Simulation summary

amorphous InGaZnO4, O atom (bonded to 2 In and 2 Zn; 3.59 Å from the defect) at an O vacancy holding two H (charge +2; as one H on metal and a hydroxyl; the missing O was bonded to 3 In; nearest metals In at 2.0 Å, In at 2.1 Å, In at 2.3 Å, Zn at 3.1 Å and In at 3.2 Å) | r²SCAN (remark: such values missed their lab check; a learned potential made the glass) | quadrupole coupling C_Q of ¹⁷O 2.14 MHz | field-gradient asymmetry η 0.46
In-Ga-O in the amorphous phase (In:Ga at. ratio 1:1), O atom (bonded to 1 In and 3 Ga at 1.88 to 2.27 Å), defect-free, melt-quenched sample 2 | r2SCAN with semicore states (remark: such values missed their lab check; a learned potential made the glass) | quadrupole coupling C_Q of ¹⁷O -2.82 MHz